1. ordered Cd₀.₂₅Zn₀.₇₅CN₂ (C222, No. 21): an optimally tuned hybrid with spin-orbit coupling theoretical electronic band gap 4.97 eV
2. LiTi₆C₅O₂ (R3̄m, No. 166): r2SCAN meta-GGA heat of formation -1.54 eV/atom
3. (210)-oriented CO₂ phase I surface: r2SCAN+rVV10 surface energy σ 0.15 J/m²
4. TiMn₂ Laves phase: r2SCAN, for the best-conducting or the mean polarisation (remark: above a zero of ε1 at 0.39 eV that is too damped to count) ħω_p of the lowest plasmon (most conductive polarisation or polarisation average) 16.25 eV
5. PrTaO₄ (C2/c, No. 15): HSE06 hybrid DFT volumetric mass density 7.91 g cm⁻³, energy above the convex hull of competing phases -58 meV atom⁻¹
6. (101̄7)-oriented CrB₂ surface (R3̄m, No. 166): r2SCAN meta-GGA surface energy σ 2.74 J/m²
7. HfTi2TaN4 (C2/m): r2SCAN meta-GGA volume 10.3 Å3/atom
8. Cs₃K₃GaSb₃ (P6₃/mmc, No. 194): HSE06+D3 magnetic moment per atom 0.00 μB per atom
9. (021)-oriented VSi₂ surface (Ccce, No. 68): r2SCAN meta-GGA surface energy σ 2.15 J/m²
10. Mn₂Sb₂O₇ (P3₁, No. 144), temperature: 300: Boltzmann equation in r2SCAN+U mode-averaged phonon linewidth normalized by frequency at 300 K in r2SCAN with a Hubbard U correction 8.6 %
11. MgSc₃N₄ (Pm3̄m, No. 221): r2SCAN meta-GGA theoretical electronic band gap 0.00 eV
12. CoMn₂O₃ (P4₂/mmc, No. 131), temperature: 300: r2SCAN+U (remark: without scattering by spins) lattice thermal conductivity along the most conductive direction at 300 K (BTE, r2SCAN+U) 7.98 W m-1 K-1, r2SCAN+U BTE mean phonon thermal conductivity at 300 K neglecting phonon-isotope scattering 6.87 W m-1 K-1, BTE-calculated LTC along the a axis at 300 K using r2SCAN+U 6.31 W m-1 K-1, lattice thermal conductivity along the b axis at 300 K (BTE, r2SCAN+U) 6.31 W m-1 K-1, phonon thermal conductivity in the c direction at 300 K from the BTE with r2SCAN+U force constants 7.98 W m-1 K-1